First-principles data

1. NaSi3Ge3 [Cmc2_1, orthorhombic]: DFT (r2SCAN) (remark: doubtful: the cell and its end members may not have kept one structure) energy relative to the composition-weighted average of NaSi6 and NaGe6 in their Cmcm forms 21.31 meV/atom